Simulation summary

| Compound | Space group | Case | Functional | Remark | Result |
|---|---|---|---|---|---|
| c-BN | - | Be(B)–Be(B) complex, lowest-energy configuration for each charge state | DD-r²SCAN | the pair may not be bound; not checked against measurements | (2−/1−) double acceptor level above the valence band 1.67 eV; shift per unit pressure of the (-1/-2) defect level measured from the valence band edge, ET − EV 2 meV/GPa; pressure coefficient of the energy separation from the (-1/-2) level up to the CBM 2 meV/GPa |
| F replacing one S atom in isolated 1L puckered GeS | - | - | rev-vdW-DF2 | such values missed their lab check | (0/1+) donor level above the valence band 0.94 eV; (0/1+) donor level below the conduction band 0.71 eV; ε(+1/0) vs. vacuum -4.21 eV |
| HfZrO4 | No. 7 | point defect N(O), O site, CN = 2 Hf + 1 Zr, ⟨d⟩ = 2.11 Å, M = 1 μB (q = 0) and 0 μB (q = -1), metastable geometry for q = -1 | r²SCAN | one charge is never the lowest (negative U); this method missed its lab check | (1−/0) acceptor level above the valence band 1.54 eV; (1−/0) acceptor level below the conduction band 2.92 eV |
| rhombohedral BaTiO3 | No. 160 | point defect Be(Ba) | HSE | the carriers may be the host's own; a charge may not be stable; the host's gap is unsure | (0/2+) transition level above the valence band 1.09 eV; (0/2+) transition level below the conduction band 3.07 eV |
| rhombohedral LaAlO3 | No. 167 | point defect P(La) | DD-RSH-CAM | r2SCAN misplaces the host's 4f levels; the host's gap may be too wide | (0/2+) transition level above the valence band 3.22 eV; (0/2+) transition level below the conduction band 3.20 eV |
| Si | - | Bi(Si)–V(Si) complex, lowest-energy configuration for each charge state | HSE | the spin is unsure | (0/1+) donor level above the valence band 0.19 eV; shift per unit pressure of the (+1/0) defect level measured from the valence band edge, ET − EV -4 meV/GPa; pressure coefficient of the energy separation from the (+1/0) level up to the CBM -14 meV/GPa |
| hexagonal La2O3 | - | point defect Fe(La), net magnetization 5 μB (q = +4), 4 μB (q = +3) | HSE | the same atoms are lower as another defect; may be a broken-symmetry spin state; the host itself traps this carrier about as well | (3+/4+) transition level above the valence band 0.23 eV; (3+/4+) transition level below the conduction band 5.01 eV |
| monoclinic HfO2 | P21/c | F on O's site next to Y on Hf's site, in its lowest form at each charge | HSEsol | one charge would lose its carrier to a band; not checked against measurements | (1−/0) acceptor level above the valence band 5.66 eV; shift per unit pressure of the (0/-1) defect level measured from the valence band edge, ET − EV 25 meV/GPa; pressure coefficient of the energy separation from the (0/-1) level up to the CBM -14 meV/GPa |
| Mo_i in amorphous Ga2O3 | - | mean over the most stable site of each cell | r²SCAN | not checked against measurements; a learned potential made the glass; charge or spin leaves the guest in some cells | (4+/5+) transition level above the valence band 1.11 eV; (3+/4+) transition level above the valence band 1.48 eV |
| B-Ta2O5 | - | point defect Sn(Ta) | r²SCAN with HSE06 band edges | the carriers may be the host's own; a charge may not be stable; the host's gap is unsure; the carriers probably lie mostly on the host's atoms; set by a bond between the host's own atoms, which hardly bind the guest; this method missed its lab check | (0/1+) donor level above the valence band 0.29 eV; (0/1+) donor level below the conduction band 4.45 eV |
| GaAlSb2 | P-4m2 | H on Sb's site, an ordered alloy | HSE | spin-orbit coupling matters here, and is left out | (2−/0) transition level above the valence band 0.66 eV; (2−/0) transition level below the conduction band 0.44 eV |
| P on S's site in free-standing monolayer MoS2 (2H) under 2% biaxial tension | - | - | HSE | the carrier is lower when delocalised; such values missed their lab check | (0/1+) donor level above the valence band -0.32 eV; (0/1+) donor level below the conduction band 2.07 eV; ε(+1/0) vs. vacuum -6.60 eV |
| 4H-SiC | - | N(C)–N(i) complex, C_h site, net magnetic moment 1 μB at q = +1 and 0 μB at q = 0, not the lowest-energy form but a metastable one at q = +1 | HISS | this method missed its lab check | (0/1+) donor level above the valence band 0.44 eV; (0/1+) donor level below the conduction band 3.24 eV |
| Co_i in amorphous GeS2 | - | mean over the most stable site of each cell | r²SCAN | not checked against measurements; a learned potential made the glass; the guest binds to a flaw of the glass in some cells | (1−/0) acceptor level above the valence band 1.24 eV |
| alpha-Al2O3 | No. 167 | La(Al)–Si(Al) complex, lowest-energy configuration for each charge state | DD-r²SCAN | its two charges lie on unlike sites or axes; not checked against measurements | (1−/1+) transition level above the valence band 8.31 eV; shift per unit pressure of the (+1/-1) defect level measured from the valence band edge, ET − EV 41 meV/GPa; pressure coefficient of the energy separation from the (+1/-1) level up to the CBM 9 meV/GPa |
| CdI2-type HfS2 | - | point defect Pb(Hf) | HSE | spin-orbit coupling matters here, and is left out; a lower state may be missing; a charge may not be stable | (1−/0) acceptor level above the valence band 0.86 eV; (1−/0) acceptor level below the conduction band 1.01 eV |